Calculated properties

amorphous HfO2 with 6.7 OH per nm², reaction O-H* + Hf(OiPr)4 → O-Hf(OiPr)3* + iPrOH (Hf(OiPr)4 = tetraisopropoxohafnium), 2.39 nm² cell, gas at 10 Pa
functional: transition-state theory on ωB97M-V//r2SCAN+rVV10
remark: not checked against measurements; one patch of a glass that a learned potential made
Arrhenius activation energy for desorption of the gaseous product at 250 °C: 0.83 eV
log10(k_des/s⁻¹) of the gaseous product at 250 °C: 9.4

a-SiO2 with an OH site density of 4.1 sites/nm², reaction O-H* + Ta(NtBu)(NMe2)3 → O-Ta(NtBu)(NMe2)2* + HNMe2 (Ta(NtBu)(NMe2)3 = (tert-butylimido)tris(dimethylamido)tantalum) at a full inhibitor layer of (dimethylamino)trimethylsilane (bound by SiMe3(NMe2) + H* → SiC3H9* + C2H7N; 2.8 per nm²), less one molecule per cell,, in-plane cell area 1.45 nm², pressure of the gas 10 Pa
functional: transition-state theory on optB88-vdW//r2SCAN+rVV10
remark: not checked against measurements; one patch of a glass that a learned potential made; the slab has a lower form; with estimated vibrations
Arrhenius activation energy for desorption of the gaseous product at 250 °C: 0.67 eV
log10(k_des/s⁻¹) of the gaseous product at 250 °C: 11.8

(111)-oriented TiN terminated by a full monolayer of NH instead of the next plane of nitrogen, reaction Mo(CO)6 → Mo(CO)5* + CO, in-plane cell area 0.93 nm², pressure of the gas 10 Pa
functional: transition-state theory on r2SCAN+rVV10
remark: not checked against measurements
Arrhenius activation energy for desorption of the gaseous product at 250 °C: 0.11 eV
log10 of the prefactor of desorption of the gaseous product in s⁻¹ at 250 °C: 13.6
log10(k_des/s⁻¹) of the gaseous product at 250 °C: 12.5

amorphous Si3N4 film surface with NH2 and NH site densities of 4.3 and 4.3 nm⁻², respectively, reaction N-H* + Mn(EtCp)2 → N-Mn(EtCp)* + EtCpH (Mn(EtCp)2 = bis(ethylcyclopentadienyl)manganese), in-plane cell area 1.16 nm², pressure of the gas 10 Pa
functional: transition-state theory on r2SCAN+rVV10
remark: not checked against measurements; includes a change of spin, on which the methods differ by about 1 eV; its edge-sharing tetrahedra may be unusually reactive; one patch of a glass that a learned potential made; the slab has a lower form
Arrhenius activation energy for desorption of the gaseous product at 250 °C: 0.69 eV

amorphous Al2O3 with a surface F density of 7.2 nm⁻², reaction F* + Hf(MeCp)2Me(OMe) → OMe* + Hf(MeCp)2MeF (Hf(MeCp)2Me(OMe) = methoxo(methyl)bis(methylcyclopentadienyl)hafnium), in-plane cell area 2.22 nm², pressure of the gas 10 Pa
functional: transition-state theory on r2SCAN+rVV10
remark: not checked against measurements; one patch of a glass that a learned potential made; the slab has a lower form
Arrhenius activation energy for desorption of the gaseous product at 250 °C: 1.21 eV
log10 of the prefactor of desorption of the gaseous product in s⁻¹ at 250 °C: 19.2
log10(k_des/s⁻¹) of the gaseous product at 250 °C: 7.6

amorphous WO3 with 4.1 OH per nm² (a model of tungsten's native oxide), carrying the product of O-H* + Ru(cymene)(chd) → O-Ru(chd)(cymene·H)*, reaction Ru(chd)(cymene·H)* + H2 → RuH(chd)* + cymene·H2 (with further changes of bonds), in-plane cell area 1.46 nm², pressure of the gas 10 Pa
functional: transition-state theory on rev-vdW-DF2//r2SCAN+rVV10
remark: not checked against measurements; one patch of a glass that a learned potential made; other bonds change too
Arrhenius activation energy for desorption of the gaseous product at 250 °C: 1.38 eV
log10(k_des/s⁻¹) of the gaseous product at 250 °C: 6.3

OH-covered wurtzite CoO(0001) (5.7 bridging OH/nm²) as a model for the native oxide on Co, reaction Ru(cymene)(chd) → C16H21Ru* + H* (by C-H scission, and then H2O leaves to the gas, taking the surface's OH with it; Ru(cymene)(chd) = (1,3-cyclohexadiene)(p-cymene)ruthenium), in-plane cell area 1.40 nm², pressure of the gas 10 Pa
functional: transition-state theory on rev-vdW-DF2//r2SCAN+rVV10
remark: not checked against measurements; this method nearly closes the oxide's gap; with estimated vibrations
Arrhenius activation energy for desorption of the gaseous product at 250 °C: 0.79 eV
log10(k_des/s⁻¹) of the gaseous product at 250 °C: 9.9